DFT results

hexagonal Ti<sub>4</sub>SnC<sub>2</sub>Se [P-6m2]; r2SCAN; basal-plane resistivity due to electron-phonon scattering at room temperature: 21.39 uOhm cm; total EPC strength λ: 0.303; electronic MFP λ<sub>e</sub> (T = 300 K): 7.160 nm